{"formula": "monoclinic Ga2AlNP2", "sg": "Cm", "case": "neutral phosphorus-site vacancy (V_P) (site 3 of 4), cell size N_atoms = 36", "xc": "hybrid DFT (HSE06)", "calculated widest gap near the Fermi level [eV]": 0.570, "calculated gap between filled and empty levels [eV]": 0.000}
{"formula": "trigonal Ti3TaNb2Ru6", "sg": "P-3m1", "case": "neutral titanium-site vacancy (V_Ti) (site 2 of 2), 36-atom cell, μ_i = μ_i(pure element)", "xc": "hybrid DFT (HSE06)", "remark": "doubtful: it includes the strain energy of another functional's geometry", "formation energy [eV]": 1.75}
{"formula": "PuAl2", "sg": "Fd-3m", "case": "Hf substituting for Pu, 1 in 16", "xc": "GAM", "substitution energy [eV]": 0.10}
{"formula": "(1 0 0)-oriented monoclinic CaTi2WO8 surface", "sg": "C2/m", "case": "slab thickness = 10.5 Å", "xc": "DFT (r2SCAN)", "ionization potential [eV]": 7.00}
{"formula": "orthorhombic MoRu4Co3", "sg": "Cmm2", "case": "tungsten replacing molybdenum (W_Mo), sublattice concentration 1/4", "xc": "rev-vdW-DF2", "density of states within about 0.4 eV of the Fermi level [states/eV per atom]": 1.196, "spin polarisation near the Fermi level [%]": -1.26, "net spin moment of the cell [μB]": 7.235, "largest spin moment on one atom [μB]": 0.634}
{"formula": "trigonal VW4CN4", "sg": "P3m1", "case": "arsenic replacing nitrogen (As_N) (site 4 of 4), sublattice concentration 1/16", "xc": "PBEsol+DMFT", "largest lasting moment of a d shell in the paramagnet [μB]": 0.114, "largest instantaneous moment of a d shell [μB]": 1.713}
{"formula": "(11-20)-oriented trigonal ordered GaP0.5Sb0.5 surface", "sg": "P3m1", "case": "slab thickness = 6.1 Å", "xc": "PET-OMat-S (machine-learned potential)", "surface energy [J/m2]": 0.41}
{"formula": "Cd6SnO8", "sg": "Fm-3m", "xc": "SevenNet-l3i5 (machine-learned potential)", "shear modulus (Hill average) [GPa]": 39.87, "Young's modulus (Hill average) [GPa]": 106.9, "elastic constant C11 [GPa]": 160.4, "elastic constant C12 [GPa]": 87.35, "elastic constant C44 [GPa]": 42.27, "Poisson's ratio (Hill average)": 0.341}
{"formula": "NaO3", "sg": "Imm2", "case": "(010) surface, 8.1 Å film", "xc": "HSE03", "calculated band gap [eV]": 0.00}
{"formula": "triclinic Ta2Mo3S5Se5", "sg": "P1", "case": "chromium replacing molybdenum (Cr_Mo) (next to 4 S and 2 Se), sublattice concentration 1/6", "xc": "SevenNet-0 (machine-learned potential)", "remark": "doubtful: it includes the strain energy of another functional's geometry", "substitution energy [eV]": 1.13}
{"formula": "tetragonal MgZr9In2", "sg": "P4/mmm", "xc": "hybrid DFT (HSE06)", "density of states within about 0.4 eV of the Fermi level [states/eV per atom]": 0.743}
{"formula": "YRu2CP", "sg": "C2/c", "case": "Ca substituting for Y, 1 in 6", "xc": "hybrid DFT (HSE06)", "density of states within about 0.4 eV of the Fermi level [states/eV per atom]": 0.293}
{"formula": "Mg2Pt9Sb", "sg": "P4/mmm", "xc": "DFT (LDA)", "density of states within about 0.4 eV of the Fermi level [states/eV per atom]": 0.626}
{"formula": "TaPt2", "sg": "Cmcm", "xc": "hybrid DFT (HSE06)", "calculated band gap [eV]": 0.00}
{"formula": "cassiterite (SnO2)", "case": "iridium replacing tin (Ir_Sn), sublattice concentration 1/8", "xc": "hybrid DFT (HSE06)", "lattice constant a [Å]": 4.719, "lattice constant c [Å]": 3.191, "mean distance from the doped site to its 6 nearest neighbours [Å]": 2.006, "change in volume per atom [%]": -1.435}
{"formula": "rhombohedral RbNa2AcI6", "sg": "R3", "case": "neutral iodine-site vacancy (V_I) (3-fold site), cell size N_atoms = 30", "xc": "DFT-PBEsol", "net spin moment of the cell [μB]": 1, "largest spin moment on one atom [μB]": 0.110}